Formula	Space group	Case	Functional	Remark	Result
tetragonal RuFe2Ni	P4/mmm, no. 123	-	DFT-PBEsol	-	lattice constant a 2.981 Å; lattice constant c 5.199 Å; density 9.756 g/cm³; mean distance to the nearest neighbour 2.445 Å; shortest distance between two atoms 2.411 Å
orthorhombic Zr3N2O3	Cmc21, no. 36	-	DFT-PBE	-	lattice constant a 3.985 Å; lattice constant b 10.78 Å; lattice constant c 10.85 Å
Be2YNbSiGe	P3m1	-	DFT-PBE	-	lattice constant a 3.766 Å; lattice constant c 7.481 Å
CuAu-ordered AlGaN2	-	substitutional germanium impurity at the nitrogen site (GeN), sublattice concentration 1/16	DFT-PBE	-	lattice constant a 3.220 Å; lattice constant c 4.559 Å; mean distance from the doped site to its 4 nearest neighbours 2.296 Å; change in volume per atom 5.544 %
hexagonal MoNbTe4	P-6m2, no. 187	-	rev-vdW-DF2	-	lattice constant a 3.604 Å
tetragonal ZnIn2	I4/mcm, no. 140	substitutional cadmium impurity at the zinc site (CdZn), 12.5% Cd substitution	DFT-PBEsol	doubtful: the k-mesh, or the interpolation on it, may be too coarse	lattice constant a 7.075 Å; lattice constant c 5.252 Å; mean distance from the doped site to its 2 nearest neighbours 2.711 Å
monoclinic Sc2AlN3	C2/m, no. 12	substitutional oxygen impurity at the nitrogen site (ON) (site 4 of 4), 16.7% O substitution	DFT-PBE	-	lattice constant a 16.34 Å; lattice constant b 3.150 Å; lattice constant c 5.351 Å; change in volume per atom 1.244 %
tetragonal Pb2TiSnO6	I4mm, no. 107	substitutional fluorine impurity at the oxygen site (FO) (next to 1 Sn), 8.33% F substitution	DFT-PBE	-	lattice constant a 5.527 Å; lattice constant c 10.13 Å; mean distance from the doped site to its nearest neighbour 2.243 Å; change in volume per atom 3.854 %
rhombohedral CoRu	R-3m, no. 166	-	DFT-PBEsol	-	lattice constant a 2.581 Å; lattice constant c 12.38 Å; density 11.16 g/cm³; mean distance to the nearest neighbour 2.545 Å; shortest distance between two atoms 2.545 Å
trigonal Mo2S3Te	P3m1, no. 156	substitutional selenium impurity at the tellurium site (SeTe), sublattice concentration 1/4	r2SCAN+D3(BJ)	-	lattice constant a 3.239 Å; lattice constant c 12.73 Å; mean distance from the doped site to its 3 nearest neighbours 2.514 Å; change in volume per atom -1.058 %
orthorhombic Pt2GeSi	Pmn21, no. 31	substitutional gallium impurity at the germanium site (GaGe), 12.5% Ga substitution	DFT-r2SCAN	-	lattice constant a 3.619 Å; lattice constant b 5.742 Å; lattice constant c 6.049 Å; mean distance from the doped site to its 8 nearest neighbours 2.686 Å; change in volume per atom -0.284 %
Tl2Ga2SSe3	P3m1	-	PBE+D3(BJ)	-	lattice constant a 3.910 Å; lattice constant c 16.33 Å; density 6.275 g/cm³; mean distance to the nearest neighbour 2.572 Å; mean distance from Ga to its 4 nearest neighbours 2.547 Å
Cd2Zn3Se3Te2	Cm	-	DFT-PBEsol	-	lattice constant a 7.315 Å; lattice constant b 4.223 Å; lattice constant c 17.57 Å
Al3P2As	P3m1	-	DFT-PBE	-	lattice constant a 3.939 Å; lattice constant c 19.41 Å
rhombohedral Y2LuScO6	R3, no. 146	-	DFT-r2SCAN	-	lattice constant a 5.658 Å; lattice constant c 15.84 Å; density 5.602 g/cm³; mean distance to the nearest neighbour 2.158 Å; mean distance from Y to its 6 nearest neighbours 2.292 Å
hexagonal K2Hg2BiSb	P-6m2, no. 187	substitutional cadmium impurity at the mercury site (CdHg) (next to 3 Sb), sublattice concentration 1/8	DFT-PBEsol	-	lattice constant a 4.882 Å; lattice constant c 10.21 Å; mean distance from the doped site to its 3 nearest neighbours 2.811 Å; change in volume per atom 0.138 %